Calculated properties

mBEEF run on Sn2CoAu4S7 (space group C2) (remark: not the ground state; doubtful: it includes the strain energy of another functional's geometry) finished: formation energy = -0.26 eV/atom